Calculated properties

crystal & symmetry & theory & remark & ΔHf [eV atom⁻¹] & experiment \\
\hline
Cr3CN2 & P-3m1, trigonal & PBEsol & - & -0.31 & - \\
rock-salt PbSe & Fm-3m & PBE & - & -0.57 & formation enthalpy -24.6 kcal/mol (clausthalite) \\
PtNi3Si4 & R3, rhombohedral & LDA & - & -0.45 & - \\
Sc2YN3 & I4/mmm, tetragonal & AM05 & doubtful: it includes the strain energy of another functional's geometry & -1.83 & - \\
TaSn2S6 & P-3m1, trigonal & PET-OMAD-S (machine-learned potential) & doubtful: it includes the strain energy of another functional's geometry & -0.62 & - \\
Na2Cr9O19 & C2/m & PBE+U & - & -1.94 & - \\
CsScPBr & R3m, rhombohedral & r2SCAN & - & -1.47 & - \\
Pb6SSe5 & P2/m, monoclinic & PBEsol & doubtful: it includes the strain energy of another functional's geometry & -0.52 & - \\
Rb3SbSe4 & I-42m, tetragonal & PW91 & doubtful: it includes the strain energy of another functional's geometry & -0.79 & - \\
CaMg4Sc & P-6m2, hexagonal & MACE-MPA-0 (machine-learned potential) & - & -0.03 & - \\
delta-HfN & - & MACE-MPA-0 (machine-learned potential) & - & -1.82 & formation enthalpy -88.2 kcal/mol (B1, 298 K) \\
ordered Cd0.5Hg0.5Co2O4 & F-43m, cubic & PBEsol & doubtful: it includes the strain energy of another functional's geometry & -0.96 & - \\